Computed values

Q: What does SevenNet-0 (machine-learned potential) give for Al4Ni3Ru2Ti in P4mm?
A: The C44 is 61.33 GPa, the Poisson's ratio (Voigt–Reuss–Hill average) is 0.363, the isotropic aggregate V_P is 6.138 km/s, the S-wave velocity of the polycrystalline material is 2.843 km/s and the Debye temperature Θ_D from the average sound velocity is 405.5 K.

Task: estimate the PET-OMAD-S (machine-learned potential) result for KLiZnTe2 in I-4m2.
Answer: C44 6.34 GPa, Poisson's ratio (Voigt–Reuss–Hill average) 0.293, isotropic aggregate V_P 2.890 km/s, S-wave velocity of the polycrystalline material 1.563 km/s and Debye temperature Θ_D from the average sound velocity 171.9 K